Simulation summary

Ga2ClBr5 (Pm) by G0W0+BSE -> ground-state direct-exciton binding energy 1.750 eV, lowest bright exciton energy 5.070 eV, n at 589 nm including e–h interaction 1.749
BaLa₂Nb₂O₉ (#139), +0.5% strain applied along the [100] axis by GGA-PBEsol (remark: doubtful) -> directionally averaged hole effective mass (harmonic mean) 1.782 m₀